## In7P5As2 [P1, no. 1]
r2SCAN results
length of lattice vector a: 4.219 Å
cell length b: 9.424 Å
unit-cell edge length c: 10.33 Å

## RuNi5 [Pmmn, no. 59]
HISS results
density of electronic states g(E) within roughly 0.4 eV on either side of the Fermi level: 0.234 states/eV per atom
spin polarisation in the vicinity of the Fermi level: -31.60 %
maximum atom-resolved spin moment: 2.009 μB

## Ba2SnTe3 [P-3m1, no. 164], (11-20) facet, thickness t = 11.9 Å
LDA results
conduction band minimum below the vacuum level: 3.09 eV

## Ta3W2Mo [Pm, no. 6]
HSEsol results
density of electronic states g(E) within roughly 0.4 eV on either side of the Fermi level: 0.636 states/eV per atom

## MnCuGa [P63/mmc, no. 194], gold-on-copper substitution (AuCu), 1 out of 12
r2SCAN results
remark: doubtful: it includes the strain energy of another functional's geometry
substitution energy: -0.01 eV

## ZrWMoS6, neutral molybdenum-on-sulfur antisite defect (MoS) (next to 2 Mo and 1 W) in a sheet, cell size N_atoms = 27
r2SCAN results
remark: doubtful
work function Φ: 5.80 eV

## ScAsS [P4/nmm, no. 129], (100) facet, thickness t = 10.9 Å
r2SCAN results
theoretical direct gap E_g,dir: 0.791 eV

## Ta7VCr2Mn2 [I4mm, no. 107]
r2SCAN results
atomic volume: 15.3 Å³/atom

## BaAl2Te4 [P4/nbm, no. 125], (101) facet, thickness t = 7.8 Å
HSE06 results
theoretical bandgap: 2.67 eV

## PbBiVO5 [P-1], neutral V vacancy, 32-atom cell
HSE06 results
mean radial displacement of the defect's first coordination shell (positive outward): 0.533 Å
largest host-atom relaxation distance: 1.129 Å

## ordered In0.75Al0.25P0.75Sb0.25 [Pm, no. 6], bismuth-on-antimony substitution (BiSb), 1 out of 4
r2SCAN results
substitution energy: 0.63 eV

## NbMoS3Se [Cm], P substituting for Se (next to 3 Mo), 1 in 6
rVV10 results
remark: doubtful: two programs disagree under rVV10
net spin magnetization integrated over the cell: 1.094 μB

## 4H-AgI [P63mc], sheet, 3 layers
HSE06+D3 results
electron band mass: 0.29 mₑ

## Au4Zn3In [Pmma]
PBEsol results
remark: doubtful
density of electronic states g(E) within roughly 0.4 eV on either side of the Fermi level: 0.242 states/eV per atom

## Ga2SSe2 [I41md, no. 109], germanium-on-gallium substitution (GeGa), 1 out of 12
r2SCAN results
length of lattice vector a: 7.042 Å
unit-cell edge length c: 11.23 Å
mean distance between the dopant and its 4 nearest neighbours: 2.500 Å
ΔV/V (per-atom volumes): 0.594 %

## LaAu3As2 [P-1]
HSEsol results
theoretical bandgap: 0.00 eV

## Zr8Se3S [Imm2]
PET-OMAD-S (machine-learned potential) results
aggregate shear-wave velocity V_S: 2.736 km s⁻¹
elastic Debye temperature θ_D: 330.9 K

## RuAuZn2 [P4/mmm], neutral Zn vacancy, 32-atom cell, from the pure elements
PBEsol results
energy of formation: 2.27 eV

## Pt3S2Se2Te2 [C2/m, no. 12], neutral selenium-on-tellurium antisite defect (SeTe), cell size N_atoms = 27
r²SCAN+D3(BJ) results
mean radial displacement of the defect's first coordination shell (positive outward): 0.001 Å
largest host-atom relaxation distance: 0.072 Å

## ordered Ba3Sn0.5Ge0.5O [Fm-3m, no. 225]
MACE-MPA-0 (machine-learned potential) results
elastic Debye temperature θ_D: 216.6 K

## ordered Hf0.5Zr0.5TaSi [I4mm, no. 107]
PET-OMat-S (machine-learned potential) results
G_VRH: 72.01 GPa
E_Hill: 187.1 GPa
elastic stiffness coefficient c11: 212.0 GPa
elastic stiffness coefficient c12: 173.2 GPa
elastic stiffness coefficient c13: 78.86 GPa
elastic stiffness coefficient c33: 314.0 GPa

## L21 NbCo2Al, tungsten-on-niobium substitution (WNb), 1 out of 8
r2SCAN results
substitution energy: 0.78 eV

## Zr2CrWTa4C8 [P-1]
HSE06 results
theoretical bandgap: 0.00 eV

## Ti3Ge [Cmcm, no. 63]
PET-MAD-S 1.6 (machine-learned potential) results
B_0: 123 GPa